Within TASK, an O vacancy near the interface of amorphous HfO$_2$ on one-layer MoS$_2$ (2.1 Å into the amorphous HfO2 from interface 1, at a site bonded to 3 Hf) (remark: one site in one model; shallow levels aren't counted; a lower structure may be missing) is found to have a q (stable for all E$_F$ in the 1L-MoS$_2$ gap) of 2 e. Within HISS, an O dangling bond (backed by two Al) with added H near the interface of amorphous Al2O3 on monolayer MoS2 (1.7 Å into the amorphous Al2O3 from interface 1) (remark: one site in one model; shallow levels aren't counted; a lower structure may be missing) is found to have a q (stable for all E$_F$ in the 1L-MoS$_2$ gap) of 0.00 e.